Relaxed structures from a DFT study of the etch step *TiBr + HBr(g) → *TiBr-Br + H (on 1 O) (HBr splitting its H-Br bond; once the site has reacted with 1 HBr) on bare tetragonal SrTiO3(001), TiO2-ended

They can include metastable forms and reference structures, such as a clean host or a free molecule. Learned potentials proposed many of the starting structures, and made any amorphous part.

A slab (BrHO64Sr16Ti24), relaxed in r2SCAN+rVV10 with the first 40 atoms held:
106
Lattice="11.0046 0 0 0 11.0046 0 0 0 22.5" pbc="T T F"
O 1.368 1.44 6.019
O 4.113 1.425 6.011
O 6.871 1.44 6.019
O 9.615 1.425 6.011
O 1.376 4.192 6.007
O 4.133 4.176 6
O 6.878 4.192 6.007
O 9.636 4.176 6
O 1.368 6.943 6.019
O 4.113 6.928 6.011
O 6.871 6.943 6.019
O 9.615 6.928 6.011
O 1.376 9.694 6.007
O 4.133 9.679 6
O 6.878 9.694 6.007
O 9.636 9.679 6
Ti 2.747 2.672 6.094
Ti 8.249 2.672 6.094
Ti 5.495 5.42 6.092
Ti 10.997 5.42 6.092
Ti 2.747 8.175 6.094
Ti 8.249 8.175 6.094
Ti 5.495 10.922 6.092
Ti 10.997 10.922 6.092
Sr -0.001 2.709 7.84
Sr 5.502 2.709 7.84
Sr 2.739 5.46 7.839
Sr 8.241 5.46 7.839
Sr -0.001 8.211 7.84
Sr 5.502 8.211 7.84
Sr 2.739 10.963 7.839
Sr 8.241 10.963 7.839
O 5.492 0.015 7.94
O 10.994 0.015 7.94
O 2.755 2.787 7.94
O 8.258 2.787 7.94
O 5.492 5.518 7.94
O 10.994 5.518 7.94
O 2.755 8.29 7.94
O 8.258 8.29 7.94
O 1.481 1.278 9.891
O 6.999 1.292 9.882
O 4.249 1.504 9.942
O 9.747 1.528 9.907
Ti 8.249 2.674 9.893
O 6.765 4.046 9.896
O 1.246 4.051 9.876
O 4.017 4.276 9.902
O 9.506 4.284 9.913
Ti 5.479 5.423 9.886
Ti 10.981 5.423 9.887
O 1.488 6.795 9.88
O 6.994 6.8 9.88
O 4.237 7.022 9.894
O 9.743 7.027 9.923
Ti 2.739 8.174 9.889
Ti 8.245 8.192 9.882
O 1.26 9.54 9.893
O 6.767 9.542 9.864
O 4.015 9.768 9.915
O 9.514 9.776 9.904
Ti 5.474 10.932 9.886
Ti 10.999 10.942 9.889
Ti 2.741 2.685 9.992
O 0.007 0.002 11.85
O 2.7 2.821 11.846
O 8.255 2.765 11.849
O 5.531 5.538 11.841
O 5.581 10.961 11.85
Sr 5.461 2.726 11.94
Sr 2.728 5.441 11.919
O 0.059 5.504 11.871
Sr 8.196 5.469 11.905
Sr 5.466 8.205 11.902
O 2.742 8.254 11.852
O 8.228 8.293 11.853
Sr 10.986 8.257 11.913
Sr 2.724 10.997 11.939
Sr 8.248 10.992 11.913
Sr 0.022 2.718 11.953
O 4.155 1.337 13.669
O 1.404 1.44 13.73
Ti 8.169 2.731 13.691
O 4.187 4.125 13.71
Ti 5.412 5.474 13.69
Ti 10.865 5.546 13.698
Ti 2.668 8.244 13.695
Ti 8.17 8.23 13.686
Ti 5.507 10.902 13.68
Ti 10.92 10.985 13.698
O 6.899 1.413 13.774
O 9.661 1.37 13.766
O 9.729 4.128 13.757
O 6.953 4.16 13.775
O 1.391 6.927 13.822
O 4.144 6.856 13.78
O 6.905 6.928 13.777
O 9.631 6.896 13.763
O 4.206 9.62 13.766
O 9.694 9.629 13.769
O 1.45 9.671 13.777
O 6.948 9.675 13.83
Ti 2.821 2.54 14.004
O 1.5 4.303 14.04
H 2.1 4.865 14.554
Br 2.97 2.651 16.431

A slab (BrHO64Sr16Ti24), relaxed in r2SCAN+rVV10 with the first 40 atoms held:
106
Lattice="11.0046 0 0 0 11.0046 0 0 0 22.5" pbc="T T F"
O 1.368 1.44 6.019
O 4.113 1.425 6.011
O 6.871 1.44 6.019
O 9.615 1.425 6.011
O 1.376 4.192 6.007
O 4.133 4.176 6
O 6.878 4.192 6.007
O 9.636 4.176 6
O 1.368 6.943 6.019
O 4.113 6.928 6.011
O 6.871 6.943 6.019
O 9.615 6.928 6.011
O 1.376 9.694 6.007
O 4.133 9.679 6
O 6.878 9.694 6.007
O 9.636 9.679 6
Ti 2.747 2.672 6.094
Ti 8.249 2.672 6.094
Ti 5.495 5.42 6.092
Ti 10.997 5.42 6.092
Ti 2.747 8.175 6.094
Ti 8.249 8.175 6.094
Ti 5.495 10.922 6.092
Ti 10.997 10.922 6.092
Sr -0.001 2.709 7.84
Sr 5.502 2.709 7.84
Sr 2.739 5.46 7.839
Sr 8.241 5.46 7.839
Sr -0.001 8.211 7.84
Sr 5.502 8.211 7.84
Sr 2.739 10.963 7.839
Sr 8.241 10.963 7.839
O 5.492 0.015 7.94
O 10.994 0.015 7.94
O 2.755 2.787 7.94
O 8.258 2.787 7.94
O 5.492 5.518 7.94
O 10.994 5.518 7.94
O 2.755 8.29 7.94
O 8.258 8.29 7.94
O 1.474 1.286 9.89
O 6.993 1.297 9.878
O 4.256 1.504 9.866
O 9.736 1.516 9.893
Ti 8.246 2.669 9.889
O 1.26 4.06 9.948
O 6.77 4.053 9.912
O 4.022 4.272 9.908
O 9.513 4.269 9.903
Ti 5.474 5.429 9.886
Ti 10.974 5.427 9.889
O 1.481 6.802 9.886
O 6.985 6.809 9.877
O 4.235 7.02 9.881
O 9.736 7.025 9.86
Ti 2.741 8.175 9.892
Ti 8.253 8.184 9.881
O 1.268 9.55 9.9
O 6.772 9.561 9.935
O 4.022 9.767 9.922
O 9.519 9.769 9.907
Ti 5.464 10.943 9.889
Ti 10.998 10.942 9.889
Ti 2.751 2.673 9.991
O 11.001 0.012 11.849
O 2.822 2.697 11.848
O 5.518 5.554 11.842
O 10.942 5.587 11.845
O 2.759 8.254 11.847
O 5.493 0.08 11.876
Sr 0 2.713 11.944
Sr 5.445 2.732 11.919
O 8.254 2.742 11.853
Sr 2.717 5.447 11.93
Sr 8.194 5.451 11.904
Sr 5.476 8.2 11.904
O 8.286 8.229 11.854
Sr 10.989 8.248 11.91
Sr 8.25 10.981 11.907
Sr 2.717 0.004 11.96
O 1.449 1.393 13.732
Ti 8.175 2.733 13.695
O 1.357 4.154 13.654
O 4.156 4.154 13.709
Ti 5.403 5.481 13.69
Ti 10.901 5.498 13.677
Ti 2.661 8.223 13.69
Ti 8.231 8.164 13.686
Ti 5.552 10.861 13.699
Ti 10.918 10.982 13.699
O 6.935 1.387 13.828
O 9.691 1.395 13.78
O 6.9 4.128 13.766
O 9.654 4.164 13.767
O 1.409 6.888 13.768
O 4.171 6.905 13.783
O 6.927 6.902 13.781
O 9.663 6.916 13.833
O 1.418 9.637 13.765
O 6.923 9.641 13.755
O 4.164 9.693 13.751
O 9.665 9.652 13.766
Ti 2.546 2.814 14.002
O 4.304 1.474 14.063
H 4.862 2.083 14.571
Br 2.64 2.988 16.43

A slab (BrHO64Sr16Ti24), relaxed in r2SCAN+rVV10 with the first 40 atoms held:
106
Lattice="11.0046 0 0 0 11.0046 0 0 0 22.5" pbc="T T F"
O 1.368 1.44 6.019
O 4.113 1.425 6.011
O 6.871 1.44 6.019
O 9.615 1.425 6.011
O 1.376 4.192 6.007
O 4.133 4.176 6
O 6.878 4.192 6.007
O 9.636 4.176 6
O 1.368 6.943 6.019
O 4.113 6.928 6.011
O 6.871 6.943 6.019
O 9.615 6.928 6.011
O 1.376 9.694 6.007
O 4.133 9.679 6
O 6.878 9.694 6.007
O 9.636 9.679 6
Ti 2.747 2.672 6.094
Ti 8.249 2.672 6.094
Ti 5.495 5.42 6.092
Ti 10.997 5.42 6.092
Ti 2.747 8.175 6.094
Ti 8.249 8.175 6.094
Ti 5.495 10.922 6.092
Ti 10.997 10.922 6.092
Sr -0.001 2.709 7.84
Sr 5.502 2.709 7.84
Sr 2.739 5.46 7.839
Sr 8.241 5.46 7.839
Sr -0.001 8.211 7.84
Sr 5.502 8.211 7.84
Sr 2.739 10.963 7.839
Sr 8.241 10.963 7.839
O 5.492 0.015 7.94
O 10.994 0.015 7.94
O 2.755 2.787 7.94
O 8.258 2.787 7.94
O 5.492 5.518 7.94
O 10.994 5.518 7.94
O 2.755 8.29 7.94
O 8.258 8.29 7.94
O 1.467 1.28 9.885
O 6.988 1.289 9.887
O 4.251 1.506 9.875
O 9.731 1.519 9.897
Ti 8.259 2.675 9.893
O 6.755 4.043 9.908
O 1.249 4.055 9.943
O 4.008 4.276 9.909
O 9.504 4.274 9.902
Ti 5.496 5.428 9.89
Ti 10.991 5.43 9.887
O 1.482 6.801 9.888
O 6.983 6.802 9.882
O 4.234 7.024 9.889
O 9.735 7.029 9.865
Ti 2.763 8.179 9.889
Ti 8.273 8.192 9.881
O 1.257 9.545 9.9
O 6.757 9.554 9.933
O 4.007 9.771 9.903
O 9.505 9.77 9.898
Ti 0.012 10.948 9.886
Ti 5.481 10.944 9.888
Ti 2.772 2.684 9.991
O 2.784 2.679 11.848
O 8.229 2.745 11.848
O 5.492 5.534 11.847
O 10.931 5.584 11.844
O 10.969 11 11.846
Sr 2.758 0.017 11.922
O 5.439 0.039 11.875
Sr 0.041 2.729 11.938
Sr 2.761 5.47 11.933
Sr 8.244 5.477 11.912
Sr 5.518 8.219 11.911
O 8.263 8.224 11.854
Sr 0.031 8.271 11.902
O 2.743 8.257 11.852
Sr 8.291 10.996 11.903
Sr 5.473 2.745 11.957
Ti 0.083 0.013 13.695
O 1.303 1.371 13.734
Ti 8.332 2.753 13.69
O 4.087 4.058 13.718
O 1.333 4.158 13.657
Ti 5.581 5.512 13.697
Ti 10.992 5.595 13.677
Ti 2.828 8.243 13.695
Ti 8.326 8.264 13.687
Ti 5.629 10.957 13.7
O 9.537 1.343 13.775
O 6.767 1.376 13.777
O 6.83 4.134 13.761
O 9.598 4.09 13.758
O 4.038 6.832 13.778
O 9.548 6.829 13.826
O 1.288 6.882 13.782
O 6.802 6.879 13.783
O 1.343 9.646 13.774
O 4.099 9.579 13.811
O 6.862 9.611 13.753
O 9.589 9.578 13.776
O 3.986 1.2 14.049
Ti 2.67 2.954 14.008
H 3.382 0.631 14.552
Br 2.523 2.892 16.436

A slab (Br2H2O64Sr16Ti24), relaxed in r2SCAN+rVV10 with the first 40 atoms held:
108
Lattice="11.0046 0 0 0 11.0046 0 0 0 25" pbc="T T F"
O 1.368 1.44 6.019
O 4.113 1.425 6.011
O 6.871 1.44 6.019
O 9.615 1.425 6.011
O 1.376 4.192 6.007
O 4.133 4.176 6
O 6.878 4.192 6.007
O 9.636 4.176 6
O 1.368 6.943 6.019
O 4.113 6.928 6.011
O 6.871 6.943 6.019
O 9.615 6.928 6.011
O 1.376 9.694 6.007
O 4.133 9.679 6
O 6.878 9.694 6.007
O 9.636 9.679 6
Ti 2.747 2.672 6.094
Ti 8.249 2.672 6.094
Ti 5.495 5.42 6.092
Ti 10.997 5.42 6.092
Ti 2.747 8.175 6.094
Ti 8.249 8.175 6.094
Ti 5.495 10.922 6.092
Ti 10.997 10.922 6.092
Sr -0.001 2.709 7.84
Sr 5.502 2.709 7.84
Sr 2.739 5.46 7.839
Sr 8.241 5.46 7.839
Sr -0.001 8.211 7.84
Sr 5.502 8.211 7.84
Sr 2.739 10.963 7.839
Sr 8.241 10.963 7.839
O 5.492 0.015 7.94
O 10.994 0.015 7.94
O 2.755 2.787 7.94
O 8.258 2.787 7.94
O 5.492 5.518 7.94
O 10.994 5.518 7.94
O 2.755 8.29 7.94
O 8.258 8.29 7.94
O 6.99 6.795 9.84
O 1.465 1.292 9.867
O 6.99 1.309 9.875
O 4.217 1.51 9.926
O 9.737 1.513 9.889
Ti 8.26 2.672 9.884
O 1.263 4.064 9.885
O 6.776 4.057 9.907
O 9.528 4.267 9.911
Ti 5.488 5.426 9.881
Ti 10.995 5.446 9.873
O 1.473 6.803 9.869
O 4.225 7.007 9.901
O 9.736 7.009 9.907
Ti 2.761 8.188 9.887
Ti 8.224 8.194 9.871
O 6.79 9.536 9.889
O 1.259 9.551 9.9
O 4.003 9.743 9.92
Ti 11.003 10.939 9.886
Ti 2.731 2.679 9.991
O 4.029 4.264 9.954
O 9.531 9.762 9.953
Ti 5.475 10.95 9.973
O 5.529 0.008 11.811
O 8.28 2.773 11.842
O 5.571 5.597 11.844
O 8.214 8.198 11.848
O 0.043 0.088 11.866
Sr 5.512 2.667 11.909
Sr 11.002 2.724 11.885
O 2.622 2.764 11.888
Sr 2.74 5.448 11.901
O 0.048 5.527 11.874
Sr 8.236 5.453 11.85
Sr -0.001 8.228 11.87
O 2.697 8.241 11.851
Sr 5.465 8.273 11.911
Sr 2.791 10.983 11.93
Sr 8.184 10.979 11.906
O 4.19 4.119 13.645
O 4.092 1.345 13.683
O 6.866 1.442 13.698
Ti 8.223 2.635 13.69
Ti 5.584 5.485 13.667
Ti 10.85 5.557 13.699
Ti 2.736 8.164 13.697
Ti 8.175 8.23 13.665
O 4.166 9.627 13.697
O 9.643 9.612 13.706
O 6.918 9.655 13.699
Ti 10.952 10.883 13.685
O 9.589 1.384 13.816
O 9.737 4.129 13.761
O 6.917 4.211 13.762
O 4.063 6.863 13.771
O 6.835 6.944 13.835
O 9.577 6.887 13.78
O 1.318 7.018 13.845
O 1.408 9.784 13.776
O 1.207 1.613 14
Ti 3.017 2.722 13.98
O 1.5 4.399 14.048
Ti 5.489 10.863 13.988
H 0.667 2.156 14.594
H 2.054 4.948 14.624
Br 3.004 2.88 16.409
Br 5.559 10.973 16.378

A slab (Br2H2O64Sr16Ti24), relaxed in r2SCAN+rVV10 with the first 40 atoms held:
108
Lattice="11.0046 0 0 0 11.0046 0 0 0 25" pbc="T T F"
O 1.368 1.44 6.019
O 4.113 1.425 6.011
O 6.871 1.44 6.019
O 9.615 1.425 6.011
O 1.376 4.192 6.007
O 4.133 4.176 6
O 6.878 4.192 6.007
O 9.636 4.176 6
O 1.368 6.943 6.019
O 4.113 6.928 6.011
O 6.871 6.943 6.019
O 9.615 6.928 6.011
O 1.376 9.694 6.007
O 4.133 9.679 6
O 6.878 9.694 6.007
O 9.636 9.679 6
Ti 2.747 2.672 6.094
Ti 8.249 2.672 6.094
Ti 5.495 5.42 6.092
Ti 10.997 5.42 6.092
Ti 2.747 8.175 6.094
Ti 8.249 8.175 6.094
Ti 5.495 10.922 6.092
Ti 10.997 10.922 6.092
Sr -0.001 2.709 7.84
Sr 5.502 2.709 7.84
Sr 2.739 5.46 7.839
Sr 8.241 5.46 7.839
Sr -0.001 8.211 7.84
Sr 5.502 8.211 7.84
Sr 2.739 10.963 7.839
Sr 8.241 10.963 7.839
O 5.492 0.015 7.94
O 10.994 0.015 7.94
O 2.755 2.787 7.94
O 8.258 2.787 7.94
O 5.492 5.518 7.94
O 10.994 5.518 7.94
O 2.755 8.29 7.94
O 8.258 8.29 7.94
O 1.472 1.297 9.903
O 6.989 1.305 9.885
O 4.221 1.512 9.939
O 9.739 1.514 9.896
Ti 8.25 2.676 9.89
O 1.262 4.058 9.864
O 6.773 4.053 9.895
O 4.022 4.27 9.906
O 9.522 4.275 9.902
Ti 5.483 5.424 9.885
Ti 10.988 5.43 9.883
O 1.478 6.802 9.871
O 6.989 6.8 9.87
O 4.228 7.012 9.898
O 9.738 7.014 9.925
Ti 2.747 8.183 9.883
Ti 8.238 8.188 9.879
O 6.778 9.54 9.882
O 1.265 9.55 9.889
O 4.01 9.754 9.915
O 9.52 9.763 9.901
Ti 10.986 10.932 9.887
Ti 2.738 2.683 9.951
Ti 5.481 10.933 9.951
O 8.286 2.792 11.834
O 5.536 5.546 11.84
O 2.718 8.238 11.849
O 0 10.997 11.846
O 5.547 10.992 11.839
Sr 5.483 2.703 11.933
Sr 10.997 2.708 11.91
O 2.679 2.854 11.869
O 0.082 5.485 11.875
Sr 2.739 5.464 11.887
Sr 8.205 5.464 11.897
Sr 5.471 8.228 11.915
Sr 10.986 8.248 11.906
O 8.241 8.266 11.851
Sr 2.743 10.962 11.924
Sr 8.211 10.986 11.921
O 1.38 1.449 13.72
O 4.125 1.353 13.652
O 6.91 1.425 13.689
Ti 8.169 2.723 13.682
O 4.188 4.138 13.717
Ti 5.424 5.479 13.684
Ti 10.877 5.53 13.702
Ti 2.662 8.233 13.693
Ti 8.186 8.215 13.68
O 4.189 9.617 13.706
Ti 10.911 10.979 13.688
O 9.654 1.362 13.762
Ti 2.799 2.563 13.827
O 9.751 4.118 13.764
O 6.958 4.165 13.769
O 1.394 6.915 13.828
O 4.146 6.865 13.78
O 6.91 6.926 13.791
O 9.638 6.884 13.755
O 9.679 9.62 13.772
O 1.442 9.667 13.782
O 6.926 9.662 13.768
Ti 5.492 10.871 13.828
O 1.515 4.304 14.125
H 2.15 4.911 14.536
Br 5.45 0.15 16.421
H 4.224 1.383 16.442
Br 3.032 2.548 16.474

A slab (Br2H2O64Sr16Ti24), relaxed in r2SCAN+rVV10 with the first 40 atoms held:
108
Lattice="11.0046 0 0 0 11.0046 0 0 0 25" pbc="T T F"
O 1.368 1.44 6.019
O 4.113 1.425 6.011
O 6.871 1.44 6.019
O 9.615 1.425 6.011
O 1.376 4.192 6.007
O 4.133 4.176 6
O 6.878 4.192 6.007
O 9.636 4.176 6
O 1.368 6.943 6.019
O 4.113 6.928 6.011
O 6.871 6.943 6.019
O 9.615 6.928 6.011
O 1.376 9.694 6.007
O 4.133 9.679 6
O 6.878 9.694 6.007
O 9.636 9.679 6
Ti 2.747 2.672 6.094
Ti 8.249 2.672 6.094
Ti 5.495 5.42 6.092
Ti 10.997 5.42 6.092
Ti 2.747 8.175 6.094
Ti 8.249 8.175 6.094
Ti 5.495 10.922 6.092
Ti 10.997 10.922 6.092
Sr -0.001 2.709 7.84
Sr 5.502 2.709 7.84
Sr 2.739 5.46 7.839
Sr 8.241 5.46 7.839
Sr -0.001 8.211 7.84
Sr 5.502 8.211 7.84
Sr 2.739 10.963 7.839
Sr 8.241 10.963 7.839
O 5.492 0.015 7.94
O 10.994 0.015 7.94
O 2.755 2.787 7.94
O 8.258 2.787 7.94
O 5.492 5.518 7.94
O 10.994 5.518 7.94
O 2.755 8.29 7.94
O 8.258 8.29 7.94
O 1.477 1.285 9.897
O 6.994 1.296 9.883
O 4.244 1.499 9.943
O 9.741 1.526 9.912
Ti 8.245 2.677 9.89
O 1.249 4.054 9.878
O 6.768 4.051 9.888
O 4.02 4.272 9.897
O 9.51 4.282 9.911
Ti 5.475 5.426 9.883
Ti 10.981 5.425 9.886
O 1.485 6.795 9.879
O 6.993 6.804 9.89
O 4.237 7.015 9.883
O 9.74 7.025 9.924
Ti 2.735 8.175 9.887
Ti 8.248 8.195 9.879
O 1.269 9.541 9.897
O 6.771 9.544 9.863
O 4.022 9.762 9.915
O 9.515 9.772 9.897
Ti 5.474 10.93 9.885
Ti 10.996 10.943 9.911
Ti 2.74 2.685 9.987
O 2.709 2.831 11.847
O 8.24 2.78 11.845
O 5.524 5.529 11.841
O 2.761 8.231 11.846
Sr 0.017 2.712 11.942
Sr 5.46 2.726 11.932
Sr 2.725 5.446 11.912
O 0.053 5.505 11.871
Sr 8.196 5.472 11.897
Sr 5.463 8.202 11.893
O 8.239 8.306 11.856
Sr 10.988 8.269 11.922
O -0.001 10.993 11.85
Sr 2.712 10.99 11.932
O 5.587 10.957 11.85
Sr 8.255 10.996 11.911
O 4.154 1.334 13.665
O 1.406 1.446 13.7
O 9.651 1.371 13.73
Ti 8.16 2.742 13.686
O 4.185 4.12 13.725
Ti 5.406 5.475 13.69
Ti 10.866 5.545 13.696
Ti 2.666 8.246 13.69
Ti 8.167 8.227 13.684
O 1.459 9.655 13.734
Ti 5.509 10.899 13.677
Ti 10.903 10.996 13.749
O 6.896 1.416 13.778
O 9.729 4.126 13.762
O 6.954 4.166 13.783
O 4.15 6.849 13.788
O 1.393 6.92 13.824
O 6.905 6.928 13.769
O 9.631 6.898 13.773
O 4.21 9.616 13.767
O 9.695 9.631 13.807
O 6.953 9.677 13.844
Ti 2.821 2.54 13.973
O 1.498 4.301 14.043
H 2.104 4.87 14.542
Br 2.906 2.572 16.435
Br 0.247 0.197 16.566
H 10.204 10.247 16.733

A slab (Br2H2O64Sr16Ti24), relaxed in r2SCAN+rVV10 with the first 40 atoms held:
108
Lattice="11.0046 0 0 0 11.0046 0 0 0 25" pbc="T T F"
O 1.368 1.44 6.019
O 4.113 1.425 6.011
O 6.871 1.44 6.019
O 9.615 1.425 6.011
O 1.376 4.192 6.007
O 4.133 4.176 6
O 6.878 4.192 6.007
O 9.636 4.176 6
O 1.368 6.943 6.019
O 4.113 6.928 6.011
O 6.871 6.943 6.019
O 9.615 6.928 6.011
O 1.376 9.694 6.007
O 4.133 9.679 6
O 6.878 9.694 6.007
O 9.636 9.679 6
Ti 2.747 2.672 6.094
Ti 8.249 2.672 6.094
Ti 5.495 5.42 6.092
Ti 10.997 5.42 6.092
Ti 2.747 8.175 6.094
Ti 8.249 8.175 6.094
Ti 5.495 10.922 6.092
Ti 10.997 10.922 6.092
Sr -0.001 2.709 7.84
Sr 5.502 2.709 7.84
Sr 2.739 5.46 7.839
Sr 8.241 5.46 7.839
Sr -0.001 8.211 7.84
Sr 5.502 8.211 7.84
Sr 2.739 10.963 7.839
Sr 8.241 10.963 7.839
O 5.492 0.015 7.94
O 10.994 0.015 7.94
O 2.755 2.787 7.94
O 8.258 2.787 7.94
O 5.492 5.518 7.94
O 10.994 5.518 7.94
O 2.755 8.29 7.94
O 8.258 8.29 7.94
O 1.484 1.298 9.901
O 6.985 1.299 9.882
O 4.236 1.508 9.947
O 9.734 1.524 9.905
Ti 8.242 2.679 9.888
O 1.254 4.054 9.874
O 6.767 4.053 9.886
O 4.018 4.273 9.89
O 9.513 4.278 9.911
Ti 5.474 5.433 9.88
Ti 10.985 5.423 9.887
O 1.485 6.794 9.877
O 6.99 6.802 9.89
O 4.239 7.013 9.883
O 9.738 7.019 9.927
Ti 2.73 8.181 9.886
Ti 8.255 8.191 9.882
O 1.275 9.539 9.897
O 6.766 9.544 9.862
O 4.021 9.765 9.911
O 9.51 9.763 9.9
Ti 5.484 10.922 9.885
Ti 10.988 10.942 9.944
Ti 2.745 2.684 9.955
O 8.233 2.785 11.842
O 5.513 5.515 11.847
O 2.773 8.225 11.841
O 0.005 11.001 11.838
O 5.581 10.959 11.847
Sr 5.477 2.733 11.921
Sr 11 2.697 11.924
O 2.719 2.863 11.862
O 0.062 5.495 11.87
Sr 2.729 5.468 11.897
Sr 8.197 5.472 11.897
Sr 5.462 8.203 11.893
O 8.225 8.293 11.856
Sr 10.986 8.281 11.934
Sr 2.699 10.967 11.917
Sr 8.264 10.993 11.922
O 4.147 1.343 13.653
O 9.642 1.365 13.703
O 1.4 1.457 13.67
Ti 8.156 2.745 13.687
Ti 5.407 5.485 13.697
Ti 10.869 5.541 13.695
Ti 8.164 8.224 13.686
Ti 2.66 8.254 13.69
O 1.453 9.644 13.699
Ti 5.506 10.901 13.673
O 6.891 1.417 13.775
Ti 2.807 2.56 13.836
O 4.189 4.123 13.775
O 9.735 4.119 13.758
O 6.959 4.164 13.785
O 1.399 6.912 13.814
O 4.156 6.853 13.788
O 6.904 6.921 13.775
O 9.632 6.894 13.76
O 4.203 9.623 13.768
O 9.684 9.631 13.766
O 6.944 9.671 13.831
Ti 10.879 10.996 13.832
O 1.507 4.299 14.07
H 2.126 4.888 14.527
Br 0.222 0.154 16.438
H 1.481 1.28 16.427
Br 2.783 2.414 16.468
